Crystal; Case; Method; Remark; Energy with respect to the monoclinic-phase film [meV per formula unit]
P42/nmc tetragonal Hf0.5Zr0.5O2, Al on 12.5% of cation sites, compensating O vacancies on 3.12% of O sites; clamped to the polar phase's (111) plane at -2% biaxial strain, in its own lowest orientation, one quasi-random Hf14Zr14Al4O62 cell; GGA-PBEsol; "the same calculation in r2SCAN+rVV10 missed its lab check; the monoclinic phase is strongly distorted; the tetragonal cell is distorted, and is tetragonal only on average"; -36.1
antipolar orthorhombic (Pbca) HfO2 with Al on 6.25% of the cation sites and Ta on 6.25% of the cation sites; clamped to the polar phase's (001) plane at +2% biaxial strain, in its own lowest orientation, one quasi-random Hf28Al2Ta2O64 cell; r²SCAN; not checked against measurements; 107.2